Computed values

We ran r²SCAN on C solute at the 52.2° asymmetric (3 -4 0)/(2 -11 10) boundary, Σ75, in FCC Cu (lowest arrangement found, 8.34 solute atoms per nm²) (remark: not checked against measurements; the solute changed the boundary's structure; a lower structure may exist) and found that its mean E_seg per solute from the lowest-energy site in bulk Cu, negative if bound is -1.39 eV.